Calculated properties

compound & symmetry & case & theory & remark & normalised step energy per length, relative to the alternating close-packed A and B steps & isolated-step energy per unit length (extrapolated from terrace widths of 2.9 to 8.0 Å) [meV/Å] \\
\hline
Ti (titanium) & P6$_{3}$/mmc & open step edge parallel to [1$\bar{1}$00] between (0001) terraces, unreconstructed, one layer high & LDA on rescaled PBEsol geometries & the same calculation in r2SCAN+rVV10 missed its lab check & 1.23 & 100.7 \\